Simulation summary

## AlFe2Ta [Fm-3m], cell parameters taken from CrFe2Al
DFT-HSE06 results
magnetic moment: 0.00 Bohr magnetons per atom

## CdMn4Ni3O12 [Im-3]
PBE+U results
magnetic moment: 0.30 Bohr magnetons per atom

## CoFeMn2 [Immm], +2.4% (001) biaxial strain
DFT-r2SCAN results
magnetic moment: 2.81 Bohr magnetons per atom

## Ba2FeNbO6 [P4/mmm], +3% (001) biaxial strain, out-of-plane dimension fixed
revTPSS results
remark: not the ground state
magnetic moment: 0.45 Bohr magnetons per atom

## CuGdO4Y [Cmcm], cell parameters taken from LaGdCuO4
DFT-r2SCAN results
magnetic moment: 1.00 Bohr magnetons per atom

## AuNiO2 [P63/mmc], +3% uniaxial strain along [1-100]
DFT-PBEsol results
magnetic moment: 0.20 Bohr magnetons per atom

## Na2CrO2F [P-3m1]
DFT-r2SCAN results
magnetic moment: 0.50 Bohr magnetons per atom

## RbGdHgSe3 [Cmcm]
PBE+U results
magnetic moment: 1.17 Bohr magnetons per atom